Q: What does HSE06 on r2SCAN geometries give for an O atom (bonded to 1 In and 2 Ga; 3.06 Å from the defect) at an O vacancy holding one H (charge +1; as H on metal; the missing O was bonded to 2 In and 1 Zn; nearest metals In at 1.9 Å, In at 2.0 Å, In at 3.2 Å, Zn at 3.4 Å and In at 3.4 Å) in InGaZnO4 (amorphous, low density, 5.53 g/cm³) (remark: such values missed their lab check; a learned potential made the glass; includes a lasting rearrangement of the glass)?
A: The quadrupole coupling C_Q of ¹⁷O is 6.31 MHz.